First-principles data

HSE06 predicts that Cd3MgSeTe3 (Amm2, orthorhombic) has a theoretical lowest direct band-gap energy E_dir of 1.559 eV.